Calculated properties

1. LaNiO [R-3m]: r²SCAN V/N 17.6 Å³/atom
2. BiGaO2 [#166]: r²SCAN V/N 14.4 Å³/atom